Simulation summary

C interstitial near the nitrided SiO₂/4H-SiC interface on the polar faces (5.6 Å into the amorphous SiO2 from interface 2, the C face, (000-1), of 4H-SiC against nitrided SiO2, bonded to 2 O + 1 Si at charge +2, bonded to 1 O + 2 Si at charge -2) was studied in r²SCAN (remark: one site in one model; includes a wider rearrangement of the stack; not converged with the cell's size; the same calculation in HSE06 missed its lab check), where its thermodynamic transition level ε(+2/0) relative to the 4H-SiC valence band maximum equals 0.48 eV.